additional Ar atom in a-MoN, in one cell, at the highest saddle of the easiest endless path, with nearby atoms Mo 2.30, N 2.39, N 2.42, Mo 2.50, N 2.51 Å away, without zero-point energy; RPBE on rescaled r²SCAN geometries (remark: not checked against measurements; the glass itself settled at a site, which makes this unsure; a saddle's energy may be too low, if the glass itself settled; a most stable site has a host atom moved to another place, and a lower one may have been missed; for H in metallic glasses such barriers are mostly above the measured ones; a learned potential made the glass); activation energy for diffusion 4.66 eV
the first transition state in the aqueous cleavage of the Sc-O bond of Sc(OH)2(H2O)-OSc(OH)2(H2O) (a cluster model of Sc2O3) by H3PO4, 3 further explicit waters, etchant at 1 mol/L, a path on which the metal first binds the new group; at this point: Sc-O forms; B3LYP-D4/C-PCM; absolute value of the imaginary frequency 87 cm⁻¹
dehydrated a-SiO2 (strained, exposed Si sites, 1.4 free OH nm⁻²), N atom (in C9H17N2Zr; bonded to 2 C and Zr; N-C 1.44 to 1.46 Å, N-Zr 2.05 Å) of reacted ZrCp(NMe2)3 (split into C9H17N2Zr (on O) and C2H6N (on Si)), 0.69 nm⁻² coverage; r²SCAN ΔSCF on r²SCAN+rVV10 geometries (remark: not checked against measurements; one small patch, and a learned potential made the glass; the surface is metastable, as it has a lower form; other products may be lower); N 1s core-level binding-energy shift relative to N bonded to 2 C and Zr in gaseous ZrCp(NMe2)3, averaged over 3 such atoms 0.43 eV; initial-state part of the N 1s shift (relative to N bonded to 2 C and Zr in gaseous ZrCp(NMe2)3, a mean over 3 such atoms) 1.00 eV; final-state (screening) part of the N 1s shift (relative to N bonded to 2 C and Zr in gaseous ZrCp(NMe2)3, a mean over 3 such atoms) -0.57 eV
amorphous In-Ga mixed oxide with a molar In-to-Ga ratio of 3:1, O atom (bonded to 2 In and 2 Ga; 2.79 Å from the defect) at an O vacancy with one H 3.6 Å away (charge -1; as H on metal; the missing O was bonded to 3 In and 1 Ga; the metals nearest to the vacant site are Ga at 1.3 Å, In at 1.7 Å, In at 2.6 Å, In at 2.6 Å and In at 3.7 Å); r2SCAN (remark: not checked against measurements; a learned potential made the glass; metals trap two of the electrons, and in HSE06 such forms are almost never as stable as charge +1; without the cell's charged background, about 0.2 eV higher per unit of positive charge; with the core hole its sign may differ); O 1s XPS binding energy shift (initial-state approximation) referenced to the mean of all O sites in the defect-free film 0.54 eV; initial-state O 1s core-level binding energy shift relative to the same atom in the defect-free structure -0.19 eV
aqueous cleavage of the Sn-O bond of Sn(CH3)(OH)2-OSn(OH)2CH3 (a cluster model of a tin-oxo resist) by Cl⁻, plus 3 explicit H2O, etchant conc. 1 M, route beginning with attachment of the incoming group to the metal; r²SCAN-D4/SMD//B3LYP-D4 (remark: this method missed its lab check; the change with temperature is unreliable; the metal has fewer neighbors than in many solids, so may react far more easily than its film; the metal may hold too few waters; ωB97M-V's barriers on metals are below measured ones; forms with a further bridge, which can be much lower, were left out); log10 of the pseudo-first-order Eyring rate constant per bond in s⁻¹ at 80 °C and 1 mol/L etchant 8.8
a-In–Ga–Zn–O with cation ratio In:Ga:Zn = 1:3:6, O atom (bonded to 4 Zn; 3.29 Å from the defect) at an O vacancy (charge 0; the missing O was bonded to 1 Ga and 3 Zn; nearest metals Zn at 1.7 Å, Zn at 1.7 Å, Zn at 1.9 Å, Ga at 2.1 Å and Ga at 3.3 Å); r2SCAN (remark: not checked against measurements; a learned potential made the glass; with the core hole its sign may differ); O 1s XPS binding energy shift (initial-state approximation) referenced to the mean of all O sites in the defect-free film 0.03 eV; initial-state O 1s core-level binding energy shift relative to the same atom in the defect-free structure -0.11 eV
beta-Si3N4 (P63/m), Os on Si's site, charge -1, spin 1/2, about Cs symmetry, nucleus: N with 2 Si at 1.67 Å and 1 Os at 1.89 Å, 1.89 Å from the atom with the most spin; PBEsol on HSE06 geometries; ¹⁴N Fermi contact hyperfine constant 6.41 MHz; ¹⁴N anisotropic hyperfine constant b (A∥ = a + 2b) 2.92 MHz; CQ(¹⁴N) 0.48 MHz; integrated spin magnetization in the atom's Voronoi volume 0.057 electrons
N vacancy near the interface of a Si3N4 layer on the polar faces of GaN, a-Si3N4/GaN(000-1) N-face, interface 2, 3.7 Å into the a-Si3N4, site bonded to 3 Si; TASK (remark: one site in one model; includes a wider rearrangement of the stack; the carrier is trapped on other atoms nearby; not converged with the cell's size; the same calculation in HSE06 missed its lab check); spacing of the (q/q−1) and (q+1/q) charge transition levels, U_eff = ε(q/q−1) − ε(q+1/q), at q = +1 0.98 eV; spacing of the (q/q−1) and (q+1/q) charge transition levels, U_eff = ε(q/q−1) − ε(q+1/q), at q = 0 -0.06 eV
RhCl(CO)2 adsorbed on Al/Rh-terminated RhAl(110) precovered with 3.0 CH3CH(CH2)CH3 per nm², 1.01 nm² cell; r²SCAN+rVV10//rev-vdW-DF2 (remark: the same calculation in rev-vdW-DF2 missed its lab check on clean surfaces; an adsorbed state may be short-lived; it may split as it lands); ΔE_ads relative to the clean surface (positive = weaker adsorption) -0.01 eV
the reaction MoO2(acac)2* → MoO(acac)2* + O* on Mo(321) precovered with 5.4 Si per nm², 1.67 nm² cell, acac: acetylacetonate; optB88-vdW//rev-vdW-DF2 (remark: the same calculation in rev-vdW-DF2 missed its lab check on clean surfaces' barriers); intrinsic activation energy of the surface step, from the adsorbed reactant 0.15 eV; transition-state energy relative to the gas-phase reactant -3.95 eV
clean Si(111) 2×2, adatom/rest-atom reconstructed, C atom (in CH3AlCl; bonded to 3 H and Al) of reacted AlMe2Cl (split into CH3AlCl (on Si) and CH3 (on Si)), 0.65 nm⁻² coverage; HSE06 ΔSCF on r²SCAN+rVV10 geometries (remark: its lab check passed, but had no case like this; the real surface's full reconstruction is left out; other products may be lower); EB(C 1s) (adsorbate-free surface E_vac = 0, calibrated to one experimental line) 288.49 eV
wurtzite AlN co-doped with Zn (8.33% of cation sites) and Zr (8.33% of cation sites), (0001) film with εxx = εyy = -2% in the film plane, one Al40Zn4Zr4N48 SQS supercell, all dipoles reversed together via the layered hexagonal structure; HSE06 on r²SCAN+rVV10 geometries; theoretical band gap (at the transition state) 2.99 eV
MgO (magnesium oxide), B_Mg–B_Mg, charge -1, C2v symmetry, local vibrational mode: the 2nd highest of 5, shared by the defect's B and B; r2SCAN (remark: its lab check passed, but had no case like this); isotopic shift of the harmonic frequency on replacing both ¹¹B atoms of the defect with ¹⁰B 32.3 cm⁻¹
monoclinic zirconium dioxide (P21/c), Cl_O–F_i, minimum-energy configuration at every charge state; r2SCAN (remark: the supercell may bias an open shell's anisotropy; not checked against measurements); P_min (q = -1, EF at VBM), lowest principal value of the elastic dipole tensor Pij (P > 0 for expansion) 9.6 eV; middle eigenvalue of the elastic dipole tensor, charge state -1, EF at the valence band maximum (positive for lattice expansion) 13.0 eV; P1 in the -1 charge state for EF = Ev (elastic dipole principal values ordered P1 ≥ P2 ≥ P3, positive for dilatation of the crystal) 18.5 eV
In in place of one Ta atom 0.6 Å below the N-terminated ε-TaN(10-11) surface, In relaxes off the site; rev-vdW-DF2 (remark: this method missed its lab check on pure metals); substitution energy E_sub with InH3 gas minus 3/2 H2 as the In reservoir and solid Ta as the Ta reservoir -0.87 eV
ZnSe (zinc selenide), P_Se defect, total magnetic moment 1 μB for q = 0 and 0 μB for q = -1; HISS (remark: such values missed their lab check); vertical photoluminescence energy for electron capture at charge 0 1.69 eV; vertical photoionisation energy for hole release from charge state 0 1.17 eV
InGaZnO4 (R3m) with Re on 11.1% of the Zn sites (1.4×10²¹ cm⁻³), crystal with Ga and Zn in separate layers, periodic array of neutral dopants, at the undoped r2SCAN lattice, site symmetry 1; r2SCAN (remark: not checked against measurements; the cell's shape limits the site symmetry; another form is close in energy, and other methods may prefer it); ⟨dNN⟩ around Re 2.090 angstrom; shortest Re nearest-neighbor distance 2.012 angstrom; maximum nearest-neighbour distance of Re 2.268 angstrom; Re off-centering distance 0.32 angstrom; average nearest-neighbor distance of the replaced atom in the undoped crystal 1.987 angstrom
Cl on the Co sublattice at the Σ3 (112)[1-10] symmetric tilt GB of CaF2-type CoSi2, solute on the Co site 3.2 Å away from the interface plane, boundary area of 1.04 nm² per solute atom; r2SCAN (remark: not checked against measurements); solute segregation energy, referenced to a substitutional site in bulk CoSi2 (negative values favour segregation) 0.96 eV
one niobium atom on free-standing monolayer 1H-WS2 with oxygen in place of one sulfur of the upper face, adsorbed state for incidence from below; r²SCAN+rVV10; Bader charge of Nb 0.99 e; Nb magnetic moment (Hirshfeld) 2.91 Bohr magnetons; total spin moment M_tot 5 Bohr magnetons; nearest-neighbor Nb–S distance 2.40 angstrom; nearest-neighbor Nb–W distance 2.99 angstrom
gas-phase oxidative addition Ir(hfac)(CO)2 + N2H4 → Ir(hfac)(NH2)2(CO)2, hfac: hexafluoroacetylacetonate; transition-state theory with Eckart tunneling on ωB97M-V//ωB97X-D3(BJ) (remark: this method missed its lab check on rates; spin-contaminated; may be far slower at low pressure); log10 rate constant (cm3 molecule-1 s-1, 100 °C, high-P limit) -40.1; log10 rate constant (cm3 molecule-1 s-1, 200 °C, high-P limit) -34.7; log10 rate constant (cm3 molecule-1 s-1, 300 °C, high-P limit) -31.1; log10 rate constant (cm3 molecule-1 s-1, 400 °C, high-P limit) -28.6
gaseous SeCl(NiPr2), name: chloro(diisopropylamido)selenium; G0W0@ωB97X-D3(BJ)//ωB97X-D3(BJ); binding energy of occupied level 13 counted down from the HOMO, degenerate levels counted once 16.8 eV; binding energy of occupied level 14 counted down from the HOMO, degenerate levels counted once 18.1 eV
amorphous Ga-Zn mixed oxide with a molar Ga-to-Zn ratio of 5:1, Zn atom (bonded to 4 O; 3.02 Å from the defect) at interstitial H (charge -1; as a hydroxyl; nearest metals Ga at 2.4 Å, Ga at 2.6 Å, Ga at 2.7 Å, Zn at 3.0 Å and Ga at 3.2 Å); HSE06 on r²SCAN geometries (remark: such values missed their lab check; a learned potential made the glass; metals trap two of the electrons); ⁶⁷Zn quadrupole coupling constant (C_Q) 21.3 MHz
WF6 adsorbed on fluorinated bixbyite In2O3(111), with 10.1 F per nm², coverage 0.56 per nm², intact; HSE06-D3//r²SCAN+rVV10 (remark: not checked against measurements; one of several forms of this termination; a bond of the surface opens); adsorption energy, defined as E(adsorbate/surface) − E(surface) − E(free adsorbate) -0.95 eV
hexagonal lanthana (P-3m1), Zr_La defect, charge 0, spin 1/2, about Cs symmetry, nucleus: O with 1 Zr at 2.17 Å and 3 La at 2.47 to 2.59 Å, 2.17 Å from the atom with the most spin; HSE06 (remark: this charge is never the stable one); smallest-magnitude principal value of the ¹⁷O hyperfine tensor -10.6 MHz; ¹⁷O HFC principal value Aii (second largest in magnitude) -10.7 MHz; principal component of A(¹⁷O) with the largest absolute value -15.4 MHz; core-polarization contribution to the ¹⁷O isotropic hyperfine coupling constant 0.61 MHz